Computed values

m-hafnium oxide, interstitial Ag atom, charge 0, spin 1/2, about C1 symmetry, nucleus: Hf with 7 O at 2.03 to 2.30 Å, 4.36 Å from the atom with the most spin by DD-PBE0 on HSE06 geometries (remark: hardly checked against measurements for such a metal; this charge is never the stable one; the orbital term is left out, and may be large; the isotropic part lacks core polarization) → A$_{iso}$(¹⁷⁷Hf) 38.6 MHz, ¹⁷⁷Hf dipolar HFC A$_{dip}$ (A∥ = A$_{iso}$ + 2A_dip) 1.08 MHz